formula	symmetry	system	method	remark	result
half-Heusler HfRhBi	-	-	DFT (PBEsol)	-	bulk modulus B_0 140 GPa
Cs2TlGaSe6	Cm, No. 8	-	HSE06 hybrid DFT	-	conduction-band effective mass 0.27 m₀
Mg2Al2S3Te2	P-3m1	-2.4% biaxial strain in the (0001) plane, other dimensions held	rVV10	-	theoretical minimum direct band gap 2.553 eV
CdPbSnSe2Te	Imm2	-	r2SCAN meta-GGA	-	DOS near E_F (about ±0.4 eV) 0.070 states/eV per atom; highest Γ-point phonon frequency of the simulation cell 144.0 cm⁻¹
Fe2Ni3Au	P4/mmm, No. 123	-	PBEsol+SOC	-	DOS near E_F (about ±0.2 eV) 0.841 states/eV per atom; max. atomic spin moment m_s 2.630 μ_B; max. abs. orbital moment on a single atom 0.057 μ_B
Ga3AlN4	I-42m, No. 121	-	PET-MAD-S 1.6 (machine-learned potential)	-	κ_l,avg (300 K) 117.0 W m-1 K-1; lattice contribution to the thermal conductivity normal to the c axis at 300 K 118.1 W m-1 K-1; c-axis lattice thermal conductivity at 300 K 114.9 W m-1 K-1; directionally averaged lattice thermal conductivity at 300 K without isotope scattering 128.2 W m-1 K-1
CdPbAs2	P-4m2, No. 115	-	DFT (PBEsol)	-	Debye temperature Θ_D from the average sound velocity 176.4 K
CaSbNO2	Ima2	-	r2SCAN meta-GGA	without LO-TO splitting	highest phonon wavenumber at q = 0 (without LO–TO splitting) 883 cm⁻¹
Hg2Zn4S5Se	R3m	-	PET-MAD-S 1.6 (machine-learned potential)	-	formation enthalpy -0.71 eV per atom
Y2FeZnC	P4/mmm	+1.2% uniaxial strain along [110]	HSE06 hybrid DFT	-	theoretical band gap 0.00 eV
SrSe3	Pc, No. 7	-	DFT (PBEsol)	-	bulk modulus B_0 34 GPa
TiTa2Pt	Ama2, No. 40	-	DFT (PBEsol)	-	Debye temperature Θ_D from the average sound velocity 359.3 K